model 2 of the SiO2/Si(001) interface, Si atom (bonded to 4 Si at 2.33 to 2.48 Å; 2.6 Å from the defect's centre; 3.6 Å into the Si from the interface) at interstitial H (charge -1; 2.5 Å into the Si from the interface) in a stack | HSE06 ΔSCF (remark: atoms' shifts narrowly missed their lab check; one small model of the interface; the frozen core made Si's shifts 12% too large in test molecules) | Si 2p core-level shift relative to the mean binding energy inside defect-free Si: -0.78 eV